compound, theory, donor X–H bond elongation [pm]
hydrogen-bonded SiHCl2OH···N≡C(C2H5), B3LYP-D3(BJ), 1.50